Formula	Space group	Method	Result	observed
orthorhombic Ag2ZnFeF7	Imma, no. 74	r²SCAN+U	V/N 13.4 Å³/atom	-
tetragonal Ca2YW2O8(AsO4)	I41/a, no. 88	r2SCAN	G 42.9 GPa; Young's modulus 114 GPa; Poisson ratio 0.33; volumetric mass density 5.94 g/cc; incompressibility K 110 GPa; A^U 0.80	density 5.95 g/cm³ (paraniite-(Y), single crystal, calculated from X-ray cell)